Simulation summary

Calculations on the decomposition of adsorbed Ta(NH)I to adsorbed TaNI and adsorbed H on the nitrogen-terminated (10-11) face of ε-TaN with optB88-vdW//rev-vdW-DF2 (remark: this method puts whole depositions too far uphill) yield a surface reaction energy ΔE, each adsorbate in its own cell of -0.65 eV.